r2SCAN+DMFT at 600 K with a fixed double counting, paramagnetic run on hexagonal MnFe6Ge6 (P6/mmm) finished: paramagnet's gap by DMFT = 0.0 eV, largest instantaneous local moment along one axis by DMFT = 3.75 μB, paramagnet's largest lasting local moment along one axis by DMFT = 3.61 μB
hybrid DFT (HSE06) run on tetragonal CaAg2O4 (I41/a) finished: theoretical band gap = 2.48 eV
DFT (r2SCAN) run on cubic Ca3AsN finished: bulk modulus = 66 GPa
DFT (r2SCAN) run on hexagonal Mg2PtSi (P63/mmc) finished: theoretical band gap = 0.00 eV
DFT (r2SCAN) run on orthorhombic NaCuSe2 (Pnnm), (100) facet finished: surface energy = 0.31 J/m²
DFT-PBEsol run on CoSn (P213) finished: shear modulus = 59 GPa, Young's modulus = 157 GPa
DFT (r2SCAN) run on ThP (Fm-3m) finished: magnetic moment = 0.00 μB per atom
DFT (r2SCAN) run on tetragonal Ga4GeSb2Se (I-42m), (110) facet finished: surface energy = 0.56 J/m²
r2SCAN+rVV10 run on layered perovskite strontium orthotitanate finished: density = 5.06 g/cm³, energy above competing phases = -10 meV/atom, cohesive energy = 6.30 eV/atom; vs experiment: density = 4.7 g/cm³
PBEsol+DMFT at 600 K, paramagnetic run on monoclinic sodium tetrafluoroferrate (P21/c) finished: largest instantaneous local moment along one axis by DMFT = 4.83 μB, paramagnet's largest lasting local moment along one axis by DMFT = 4.81 μB, gap of the paramagnet by DMFT = 5.9 eV
DFT (r2SCAN) run on Na3OBr (Pm-3m) finished: bulk modulus = 36 GPa; vs experiment: bulk modulus = 58.6 GPa (cubic)
r2SCAN+rVV10 run on tetragonal BaCdSbF (P4/nmm) finished: shear modulus = 24 GPa, Young's modulus = 60 GPa